Crystal; Space group; System; Method; Result
Ga5Al3N4P4; P1, No. 1; -; r²SCAN; computed bandgap energy 0.78 eV
IrMoTaTi; F-43m, No. 216; -; r²SCAN; "density of states N(E) averaged over approximately EF ± 0.2 eV 0.249 states/eV per atom; ⟨vF⟩ 4.768 10⁵ m/s"
Au6In2Sn; C2/m; (100) surface, 6.5 Å film; r²SCAN; surface energy 0.75 J/m2
4H-zinc(II) sulfide; P63mc, No. 186; tungsten replacing zinc (site 1 of 2), 1/16 substitution; MACE-MPA-0 (machine-learned potential); ΔE_sub 4.13 eV
ZnPS3; P-1, No. 2; -; HSE06+D3; volume per atom 21.5 Å³ per atom
Zn3AuCa; C2/c, No. 15; neutral gold vacancy defect, 30 atoms/cell; r²SCAN; "mean radial shift ⟨Δr⟩ of the defect's first neighbours (negative if inward) -0.130 Å; maximum host-atom displacement 0.271 Å"
MoLi3O3F3; R3, No. 146; -; r²SCAN; "computed largest energy gap near the Fermi level 4.451 eV; computed E_gap (HOMO-LUMO) 4.451 eV"
Pd3MoHf4; P4/mmm, No. 123; neutral hafnium-on-molybdenum antisite defect, 32 atoms/cell; rev-vdW-DF2; density of states N(E) averaged over approximately EF ± 0.4 eV 0.870 states/eV per atom
HgPb2S2I2; C2/m, No. 12; -; rVV10; "computed largest energy gap near the Fermi level 1.888 eV; computed E_gap (HOMO-LUMO) 1.888 eV"
RhWNb6; I4/mmm, No. 139; (100) face, slab thickness = 6.8 Å; r²SCAN; density of states N(E) averaged over approximately EF ± 0.2 eV 1.034 states/eV per atom
antifluorite dipotassium polonide; -; (111) face, slab thickness = 4.8 Å; r²SCAN; E_vac − E_VBM 3.49 eV
Ga2S5; C2/m, No. 12; -; r²SCAN+D3(BJ); formation energy -0.50 eV/atom